Simulation summary

| Formula | Space group | Case | Theory | Result |
|---|---|---|---|---|
| MgZn3O4 | I4/mmm | - | GGA-PBEsol | onset of strong absorption (10 per μm) 3.322 eV; reflectance at 589 nm 15.76 %; refractive index at 589 nm 2.316; extinction coefficient at 589 nm 0.000; refractive index at 193 nm 2.075; extinction coefficient at 193 nm 0.882 |
| Sn5Se3Te2 | C2/m | - | WC | calculated band gap 0.00 eV |
| BaAl2Se2Te2 | Cccm | +2% uniaxial strain along [100], other dimensions held | r²SCAN | static dielectric constant 9.7 |
| HgMg3S2Te2 | P3m1 | - | GGA-PBEsol | elastic constant C13 30.83 GPa; elastic constant C33 63.70 GPa; elastic constant C44 11.74 GPa; Poisson's ratio (Hill average) 0.357; longitudinal speed of sound in a polycrystal 3.761 km/s; transverse speed of sound in a polycrystal 1.772 km/s |
| Ba3Bi4O9 | R32 | - | vdW-DF-C09 | volume 18.8 Å³/atom |
| bismuth triselenide | C2/m | - | PET-OMat-S+D3(BJ) (machine-learned potential) | highest zone-centre vibration of the computed cell 177.7 cm⁻¹ |
| Y4NiCu3 | P4/mmm | - | LDA | density of states within about 0.2 eV of the Fermi level 0.664 states/eV per atom |
| Sc2SnAs | R-3m | - | LAK | density of states within about 0.2 eV of the Fermi level 0.325 states/eV per atom; mean Fermi velocity 5.733 10⁵ m/s |